DFT results

compound, symmetry, theory, ΔH_mix relative to Mg2SiSe4 (Fd-3m) and Mg2GeSe4 (Fd-3m) [meV per atom]
ordered Mg2Si0.5Ge0.5Se4, "F-43m, no. 216", CAM-B3LYP, -0.718